First-principles data

Within r2SCAN meta-GGA, PdSbAs (P213, cubic) is found to have a formation energy of -0.33 eV per atom.

Within r2SCAN meta-GGA, LiBaAgSnS4 (I-4, tetragonal) is found to have a formation energy of -1.19 eV per atom.

Within r2SCAN meta-GGA, Ti3MoSiB7 (Cmcm) is found to have a formation energy of -0.92 eV per atom.

CaTe2O7 (P212121, orthorhombic) was studied in r2SCAN meta-GGA, where its formation energy equals -1.48 eV per atom.

Within r2SCAN meta-GGA, Ba2ZrNbO6 (P-3) is found to have a formation energy of -3.25 eV per atom.

Li3U3Sb4 (I-43d, cubic) was studied in r2SCAN meta-GGA, where its formation energy equals -0.52 eV per atom.

Within r2SCAN+rVV10, KGaGe4Se10 (I-4, tetragonal) is found to have a formation energy of -0.46 eV per atom.

Within r2SCAN meta-GGA, Mo4Si7 (P-4c2) is found to have a formation energy of -0.30 eV per atom.